formula	symmetry	system	functional	remark	result
Mo2S3Se	-	sheet, +1% biaxial strain in its plane	PBE	doubtful	ionization potential 5.94 eV
TiNb5C5	Cm, no. 8	-	PET-OMat-S (machine-learned potential)	without LO-TO splitting	top optical phonon 663 cm⁻¹